Calculated properties

amorphous SiO2 (4.1 OH/nm²), etch step (*O)3SiF + HF(g) + NH3(g) → (*O)2SiF2 + *OH + NH3(g) (HF breaking the Si-O back bond, with NH3 as the proton's relay), Si site, starting bonds (Å): F 1.59, O 1.60, O 1.63, O 1.63, cell 1.45 nm² by transition-state theory on ωB97M-V//r2SCAN+rVV10 with a CCSD(T) cluster correction (remark: r2SCAN+rVV10 missed its lab check on barriers; one patch of a glass that a learned potential made; one site of one small amorphous model; the reference surface relaxed to a lower form; the surface is metastable, as it has a lower form) => log10 of the kinetic constant in s⁻¹ for the adsorbed molecule passing over the barrier at 25 °C 4.7, log10 of the kinetic constant in s⁻¹ for the adsorbed molecule passing over the barrier at 250 °C 8.4, log10 of the kinetic constant in s⁻¹ for the adsorbed molecule passing over the barrier at 600 °C 10.4